First-principles data

[constrained RPA (on PBEsol's bands without spin)] CaVSiO5 (space group C2/c): JH (cRPA, frontier d bands) = 0.41 eV, energy needed to transfer an electron from one ion to another, normalized by its orbitals' broadening from hopping = 2.50, frontier d-band interaction-to-bandwidth ratio U/W (cRPA) = 1.87, constrained-RPA on-site interaction U for the frontier d manifold = 3.5 eV
[constrained RPA (on r2SCAN's bands without spin)] VBr3 (space group P-1): JH (cRPA, frontier d bands) = 0.42 eV, energy needed to transfer an electron from one ion to another, normalized by its orbitals' broadening from hopping = 2.90, frontier d-band interaction-to-bandwidth ratio U/W (cRPA) = 4.61, constrained-RPA on-site interaction U for the frontier d manifold = 3.3 eV